Simulation summary

When Cu3SbSe4 [Fmm2] is calculated with r2SCAN, the electronic density of states near the Fermi level (within about 0.4 eV) is 0.326 states/eV per atom.